First-principles data

bare (111)-oriented rhodium surface, Cl atom (bonded to 3 Rh of the surface) of the adsorbed product of the step TiCl4 → TiCl3* + Cl*, θ = 1.01 nm⁻² by r²SCAN ΔSCF on r²SCAN+rVV10 geometries (remark: its lab check passed, but had no case like this; the product may have lower forms) => Cl 2p3/2 binding energy (referenced to the Fermi level, calibrated to one measured line) 198.53 eV